HfMg₄O₈Si [C2/m] was studied in MACE-MPA-0 (machine-learned potential), where its bulk modulus K equals 146 GPa.
Within LDA, SnGe2O6 [C2] (-2% biaxial strain in the (010) plane) (remark: doubtful: it relaxed to a cell whose proportions differ from the given one's by over 8%) is found to have a reciprocal of the direction-averaged inverse hole effective mass of 1.944 m_0, a strain energy of 2.892 meV atom⁻¹ and an average in-plane stress (σxx + σyy)/2 (tensile > 0) of -1.790 GPa.